Computed values

formula  system  method  C-C bond length of the newly formed bond in the product [Å]
otherwise H-terminated diamond (111) surface  reaction C2H2(g) → C2H2* (addition to dangling bonds; one C atom bonds to the bare site) at a bare C atom, next to an H-covered C atom, in-plane cell area 0.88 nm²  r2SCAN+rVV10  1.54